Within optB88-vdW, an Al_{Si} center (9-fold site) in ScRh3Si7 [R-3c] (1 in every 28 substituted) is found to have a DOS within ~0.4 eV of E_F of 0.124 states/eV per atom.